First-principles data

- gas-phase reaction LaCp3(AsH3) → LaCp3 + AsH3: PBE0-D3(BJ) d(La-As) to the leaving ligand in the reactant 3.178 Å, total Wiberg-Mayer bond order to the leaving ligand 0.38, relaxed bond force constant k_relaxed for the bond that dissociates 34 N/m, q_Bader(LG), reactant (LG = leaving group) 0.05 e, electronic dissociation energy to frozen fragments 53 kJ/mol